Simulation summary

When triclinic Y4Si3H4Br4F10 (space group P-1) is calculated with r²SCAN with independent particles and HSE06's gap, the difference in optical absorption threshold between polarizations is 2.61 eV, the ε∞ (IPA) is 3.24, the photovoltaic efficiency limit for an absorber thickness of 500 nm is 2.5 % and the α(589 nm) is 0.00 per μm.
When trigonal Sc7B8O3 (space group P-3m1) (spin-orbit: if heavy) is calculated with r²SCAN, the r2SCAN square-wire resistivity ρ (w = 8 nm, T = 300 K, any SOC correction included) is 41.8 μΩ cm.